Simulation summary

crystal  symmetry  case  theory  remark  result
GaN  -  (Mn$_\text{Ga}$–Sc$_\text{Ga}$) defect complex, charge 0, spin 2, about Cs symmetry, nucleus: Ga with 4 N at 1.94 to 1.95 Å, 3.13 Å from the atom with the most spin, mean of 2 alike  HSE06  -  ⁶⁹Ga quadrupolar coupling constant C$_Q$ -2.51 MHz; η 0.70; ∫(ρ↑ − ρ↓) dV over the atom's Voronoi cell 0.010 electrons; PAW-sphere s spin population of the atom 0.003 electrons; local p-channel spin population (PAW-sphere projection) 0.004 electrons; d-orbital spin population in the atom's PAW sphere 0.002 electrons
outward migration of fluorine at the Rh(211) stepped surface  -  least strongly bound atom of the F adlayer (5.6 nm⁻², 4 per cell), from its lowest-energy site within 2.15 Å below the surface to its lowest-energy adsorption site, other adatoms remaining on the surface  r2SCAN+rVV10 + harmonic transition-state theory on rescaled rev-vdW-DF2 geometries and vibrations  not checked against measurements; the slab may have a lower magnetic state; metastable, as a structure with a displaced host atom lies lower; the saddle leads to a state with a displaced host atom; almost no barrier, so only a formal rate  log₁₀(k/s⁻¹) at 200 °C 13.0; log₁₀(k/s⁻¹) at 300 °C 13.0; log₁₀(k/s⁻¹) at 400 °C 13.0
F on O's site in amorphous InGaZnO4 (cooled at 270 K/ps)  -  at an O site originally bonded to Zn at 1.87 Å, Zn at 1.98 Å, In at 2.08 Å, In at 2.22 Å, Fermi level at the conduction band minimum, against ½F2 and ½O2  HSE06 (relaxed in HSE06)  a learned potential made the glass; not checked against measurements; one site in one model  formation energy at charge +1 -1.15 eV
a-In$_2$O$_3$  -  O atom (bonded to 4 In; 3.82 Å from the defect) at interstitial H (charge -1; as a hydroxyl; nearest metals In at 2.5 Å, In at 2.7 Å, In at 2.8 Å, In at 2.9 Å and In at 2.9 Å)  HSE06 on r2SCAN geometries  such values missed their lab check; a learned potential made the glass; it may ionize in a larger cell; metals trap two of the electrons, and in HSE06 such forms are almost never as stable as charge +1; includes a lasting rearrangement of the glass  C_Q (e²qQ/h) of ¹⁷O 1.36 MHz
amorphous SiO2 with 4.1 OH per nm²  -  C atom (in C11H24N3Zr; bonded to 3 H and N; C-N 1.44 Å; one of 2 alike) of reacted ZrCp(NMe2)3 (turned into C11H24N3Zr (with H from the slab, on O)), coverage 0.69 per nm²  PBEsol ΔSCF on r2SCAN+rVV10 geometries  not checked against measurements; one small patch, and a learned potential made the glass; the surface is metastable, as it has a lower form; other products may be lower  carbon 1s binding energy minus that of carbon bonded to 3 hydrogen atoms and one nitrogen atom in gaseous ZrCp(NMe2)3 -0.43 eV
wurtzite AlN  P63mc  Tc on Al's site, net spin 4 μB at charge 0 and 5 μB at charge -1, in a metastable form at charge 0  r2SCAN + one-dimensional multiphonon theory with HSE06 coupling  from an extrapolated curve; other routes probably dominate; such values missed their lab check badly, and real capture can be far faster  direct nonradiative multiphonon hole capture cross section at room temperature, initial charge state -1 1.4e-24 cm²
In-Zn-O in the amorphous phase (In:Zn at. ratio 2:1)  -  In atom (bonded to 6 O at 2.10 to 2.40 Å), quenched sample no. 5, free of defects  r²SCAN  such values missed their lab check, which had only other elements; a learned potential made the glass  ¹¹⁵In quadrupolar coupling constant C_Q 116 MHz; quadrupole asymmetry parameter η 0.66
amorphous Hf2Si2O5N2  -  reaction Si-O + NH3 → Si-NH2 + H-O of one molecule with one Si-O bond, at one 1.6 Å bond picked as typical, with the attacked Si bonded to 2 O and 2 N, and the leaving O to 1 Si and 2 Hf at angles of 94° and 154° to the bond, with the molecule beside it, before it reacts  r2SCAN+rVV10  a learned potential made the glass; other bonds change too  q$_{Bader}$(attacked Si) 3.17 e; Bader charge of the leaving oxygen -1.51 e; Bader charge q of the N from the incoming molecule -1.27 e; partial charge (Bader) on the transferred H 0.46 e
isolated Au adatom on Ta(110) under 3% biaxial compressive strain  -  -  RPBE  not checked against measurements  E$_a$ for hopping along the fast-diffusion direction 0.344 eV
amorphous In-Ga oxide (In:Ga = 1:1)  -  O atom (bonded to 1 In and 3 Ga; 3.52 Å from the defect) at interstitial H (charge -1; as a hydroxyl; nearest metals Ga at 2.4 Å, In at 2.7 Å, In at 2.8 Å, Ga at 3.0 Å and Ga at 3.1 Å)  LAK on r2SCAN geometries  such values missed their lab check; a learned potential made the glass; it may ionize in a larger cell; metals trap two of the electrons, and in HSE06 such forms are almost never as stable as charge +1; the sign means little, as η is near 1  C_Q (e²qQ/h) of ¹⁷O -3.47 MHz
In-Ga-O in the amorphous phase (In:Ga at. ratio 3:1)  -  O atom (neighbours Ga at 1.88 Å (which has 4 O), In at 2.17 Å (5 O), In at 2.19 Å (6 O), In at 2.29 Å (6 O)), quenched sample no. 5, free of defects  r²SCAN  not checked against measurements; a learned potential made the glass  initial-state contribution to the O 1s binding energy shift from the average over O atoms in the defect-free film 0.55 eV
reaction Al(dmap)I2* → Al(dmap)I* + I* on Al/Ni-terminated NiAl(110)  -  dmap: 1-dimethylamino-2-propoxide  harmonic transition-state theory on RPBE//rev-vdW-DF2  a bond is so stretched that an adsorbate may be little more than its pieces; the barrier may be too low, as DFT didn't follow the whole path; the reactant is unbound in this method, so this means little  log10(k$_1$/s⁻¹), forward step, T = 200 °C 12.4
GeO$_2$ (amorphous)  -  one H2O molecule, min.-energy site, 1 cell, d(center–nearest atom) = 2.35 Å in pristine glass, min. contact d(H···O) = 1.74 Å  PBE0-D3(BJ) on r2SCAN+rVV10 geometries  not checked against measurements; a learned potential made the glass  gas insertion energy E$_{ins}$ (w.r.t. the free gas, negative for binding) -0.74 eV
non-crystalline In–Ga–Zn oxide with [In]:[Ga]:[Zn] = 1:2:1  -  O atom (bonded to 2 Ga and 2 Zn; 3.07 Å from the defect) at an O vacancy holding two H (charge +2; as one H on metal and a hydroxyl; the missing O was bonded to 2 Ga and 1 Zn; nearest metals Ga at 1.6 Å, Zn at 2.7 Å, Ga at 2.8 Å, Ga at 2.8 Å and Ga at 3.1 Å)  HSE06 on r2SCAN geometries  such values missed their lab check; a learned potential made the glass  C_Q (e²qQ/h) of ¹⁷O 4.27 MHz
hexagonal La$_2$O$_3$  -  (Ge$_\text{La}$–Y$_\text{La}$) defect complex, charge 0, spin 1/2, about Cs symmetry, nucleus: O with 1 Ge at 1.93 Å and 3 La at 2.51 to 2.53 Å, 1.93 Å from the atom with the most spin, mean of 2 alike  HSE06  this charge is never the stable one  a$_{iso}$(¹⁷O) -102 MHz; axial component of the ¹⁷O hyperfine tensor, (A∥ − A$_{iso}$)/2 -19.8 MHz; ¹⁷O quadrupole coupling constant -4.60 MHz; η 0.09; ∫(ρ↑ − ρ↓) dV over the atom's Voronoi cell 0.137 electrons; PAW-sphere s spin population of the atom 0.012 electrons
C vacancy near the interface of nitrided SiO$_2$ on the polar faces of 4H-SiC  -  3.8 Å into the 4H-SiC from interface 1, the Si face, (0001), of 4H-SiC against nitrided SiO2, at a site bonded to 4 Si  HSE06  one site in one model; a metastable level; this method missed its lab check  thermodynamic transition level ε(0/-1) relative to the 4H-SiC valence band maximum 2.67 eV; 0/-1 defect level measured down from the conduction-band bottom of 4H-SiC 0.46 eV; E$_t$ − E$_v$ (0/-1), a-SiO$_2$ 5.19 eV; trap depth below the conduction band of amorphous SiO$_2$, 0/-1 transition 2.29 eV; thermodynamic transition level ε(-1/-2) relative to the 4H-SiC valence band maximum 2.49 eV; -1/-2 defect level measured down from the conduction-band bottom of 4H-SiC 0.64 eV
Ga$_2$O$_3$ (amorphous)  -  reaction Ga-O + HF → Ga-F + H-O of one molecule with one Ga-O bond, for one representative 1.84 Å Ga–O bond, attacked Ga coordinated by 5 O, leaving O by 3 Ga, at 99° and 129° to the breaking bond  r2SCAN+rVV10  this method missed its lab check on reaction energies; a learned potential made the glass; other bonds change too; the search is unsure in glasses with a metal; the attacked bond doesn't fully break  product-state energy with the free molecule plus empty glass as the zero of energy (negative = more stable) -0.63 eV
(001)-oriented polar orthorhombic HfO$_2$ (space group Pca2_1) between short-circuited (110)-oriented molybdenum electrodes  -  8 cation planes thick, bcc Mo strained to fit the film, abrupt single-domain model, polarization counted from cubic fluorite, with 1/2 N added for each outermost cation at its top interface, polarized away from the top interface, at the interface that the polarization points away from  r2SCAN+rVV10  not checked against measurements  height of the film's outermost O atom relative to its last cation plane 1.74 Å
F-Ge(100) surface (2×1, 1 F on each dimer atom)  -  etch step (*Ge)2(*GeF)GeF + HF(g) → (*Ge)2GeF2 + *GeHF (HF breaking the Ge-Ge dimer bond), in-plane cell area of 1.28 nm²  rev-vdW-DF2//r2SCAN+rVV10  not checked against measurements  adsorption energy of the pre-reaction complex (negative if exothermic) -0.50 eV
clean GaAs (110)  -  reaction Bi(CH3)3(g) → Bi(CH3)2* + CH3* (dissociative adsorption; Bi(CH3)2 goes to the As atom and CH3 to the Ga atom) at two bonded surface atoms (bare Ga and bare As), surface supercell of 1.35 nm²  r2SCAN+rVV10  this method missed its lab check on barriers  activation barrier from the adsorbed state 1.19 eV; ΔE$_{TS}$ with reactants at infinite separation as reference 0.29 eV; E$_a$,rev 1.89 eV; energetic span of the reaction path (largest rise from any state to a later one) 1.19 eV
non-crystalline In–Ga–Zn oxide with [In]:[Ga]:[Zn] = 3:2:1  -  In atom (bonded to 5 O; 2.57 Å from the defect) at interstitial H (charge +1; as a hydroxyl; nearest metals In at 2.3 Å, In at 2.5 Å, In at 2.6 Å, Zn at 2.7 Å and In at 2.8 Å)  HSE06 on r2SCAN geometries  such values missed their lab check, which had only other elements; a learned potential made the glass  ¹¹⁵In quadrupolar coupling constant C_Q 266 MHz
otherwise clean (10-10)-oriented InN surface  -  reaction H2(g) + Cl* → H* + HCl(g) (exchange with a surface group; the molecule's H atom bonds to the surface group's Cl atom, and the rest of the molecule stays on the surface) at a surface In atom, next to an H-covered N atom, in-plane cell area 1.61 nm²  rev-vdW-DF2//r2SCAN+rVV10  not checked against measurements; the saddle may be that of another motion  activation barrier from the adsorbed state 1.08 eV; ΔE$_{TS}$ with reactants at infinite separation as reference 0.97 eV; reverse activation energy from the adsorbed products 0.02 eV; energetic span δE, max(E$_j$ − E$_i$) with state j after state i, desorption included 1.31 eV
amorphous In-Ga oxide (In:Ga = 2:1)  -  In atom (with a share of the trapped electrons; neighbours O at 2.10, 2.18, 2.26, 2.26 and 2.33 Å; nearest metal In at 3.13 Å; 1.9 Å from the defect) at an O vacancy (charge 0; the missing O was bonded to 4 In; nearest metals In at 1.8 Å, In at 1.9 Å, In at 2.4 Å, In at 2.5 Å and Ga at 3.5 Å)  HSE06 ΔSCF on r2SCAN geometries  not checked against measurements; a learned potential made the glass  In 3d BE shift vs. mean In BE of the defect-free film -0.60 eV
α-Al$_2$O$_3$  -  (Hf$_\text{Al}$–Zn$_\text{Al}$) defect complex, charge +1, spin 1/2, about C1 symmetry, nucleus: O with 3 Al at 1.84 to 1.94 Å and 1 Zn at 1.91 Å, 3.08 Å from the atom with the most spin  HSE06  HSE06, which gave the structure, may spread the hole too far  local p-channel spin population (PAW-sphere projection) 0.051 electrons